[r²SCAN on r²SCAN+rVV10 geometries] hydroxylated monoclinic HfO2(-111) surface (2.3 terminal OH/nm², 2.3 bridging OH/nm²), I atom (in HfI3; bonded to Hf) of the adsorbed product of the step O-H* + HfI4 → O-HfI3* + HI, coverage 0.76 per nm² (remark: the product may have lower forms): Bader charge of I (ground state) = -0.57 e, Bader charge of I (with the core hole, counting its charge) = 0.14 e, adsorbate's gain of Bader electrons with the core hole (which overstates the charge transfer) = 0.23
[r²SCAN on r²SCAN+rVV10 geometries] clean Si(100)-p(2×2) with buckled dimers, I atom (bonded to Si of the surface) of reacted TiI4 (split into I3Ti (on Si) and I (on Si)), coverage 0.85 per nm² (remark: other products may be lower): Bader charge of I (ground state) = -0.55 e, Bader charge of I (with the core hole, counting its charge) = 0.07 e, adsorbate's gain of Bader electrons with the core hole (which overstates the charge transfer) = 0.29
[r²SCAN on r²SCAN+rVV10 geometries] bare, unpassivated (110) RuAl, I atom (bonded to 2 Ru of the surface; one of 3 alike) of reacted SiI4 (split into ISi (on Ru) and 3 × I (on Ru)), coverage 1.00 per nm² (remark: other products may be lower): Bader charge of I (ground state) = -0.28 e, Bader charge of I (with the core hole, counting its charge) = 0.01 e, adsorbate's gain of Bader electrons with the core hole (which overstates the charge transfer) = 0.81, range of the initial-state I 3d5/2 shifts over the like atoms (highest less lowest) = 0.13 eV
[r²SCAN on r²SCAN+rVV10 geometries] hydroxylated α-Al2O3(0001) termination with 15.3 μ-OH/nm², I atom (in H2ISi; bonded to Si; accepting an H bond from O) of the adsorbed product of the step O-H* + SiH2I2 → O-SiH2I* + HI, coverage 0.73 per nm² (remark: the product may have lower forms): Bader charge of I (ground state) = -0.63 e, Bader charge of I (with the core hole, counting its charge) = 0.10 e, adsorbate's gain of Bader electrons with the core hole (which overstates the charge transfer) = 0.16
[r²SCAN on r²SCAN+rVV10 geometries] pristine Ru(0001), I atom (bonded to 3 Ru of the surface) of reacted EtI (split into C2H5 (on Ru) and I (on Ru)), coverage 0.99 per nm² (remark: other products may be lower): Bader charge of I (ground state) = -0.20 e, Bader charge of I (with the core hole, counting its charge) = 0.05 e, adsorbate's gain of Bader electrons with the core hole (which overstates the charge transfer) = 0.77
[r²SCAN on r²SCAN+rVV10 geometries] O-terminated TiN(111) (1 ML of O on the sites of the next N layer, with H on one third of the O atoms), I atom (bonded to Hf; accepting an H bond from O; one of 4 alike) of intact adsorbed HfI4, coverage 1.08 per nm² (remark: an idealized termination): Bader charge of I (ground state) = -0.52 e, Bader charge of I (with the core hole, counting its charge) = 0.06 e, adsorbate's gain of Bader electrons with the core hole (which overstates the charge transfer) = 0.53, range of the initial-state I 3d5/2 shifts over the like atoms (highest less lowest) = 0.22 eV
[r²SCAN on r²SCAN+rVV10 geometries] OH-terminated α-cristobalite SiO2(101) bearing 4.9 single Si–OH groups per square nanometer, I atom (bonded to Hf; one of 4 alike) of intact adsorbed HfI4, coverage 0.61 per nm²: Bader charge of I (ground state) = -0.46 e, Bader charge of I (with the core hole, counting its charge) = 0.16 e, adsorbate's gain of Bader electrons with the core hole (which overstates the charge transfer) = 0.07, range of the initial-state I 3d5/2 shifts over the like atoms (highest less lowest) = 0.43 eV
[r²SCAN on r²SCAN+rVV10 geometries] pristine W(110), I atom (bonded to 3 W of the surface; one of 2 alike) of reacted SiH2I2 (split into SiH2 (on W) and 2 × I (on W)), coverage 0.88 per nm² (remark: other products may be lower): Bader charge of I (ground state) = -0.38 e, Bader charge of I (with the core hole, counting its charge) = -0.06 e, adsorbate's gain of Bader electrons with the core hole (which overstates the charge transfer) = 0.75
[r2SCAN meta-GGA] rhodium metal [Fm-3m], I bound to a monovacancy, I next to 12 Rh: Bader charge of I = 0.25 e, Bader volume of I = 17.0 Å³
[r²SCAN on r²SCAN+rVV10 geometries] pristine Ir(111), I atom (bonded to Si, and to Ir of the surface; one of 2 alike) of intact adsorbed SiH2I2, coverage 0.98 per nm² (remark: at best metastable, as a reacted form is lower): Bader charge of I (ground state) = -0.31 e, Bader charge of I (with the core hole, counting its charge) = 0.00 e, adsorbate's gain of Bader electrons with the core hole (which overstates the charge transfer) = 0.73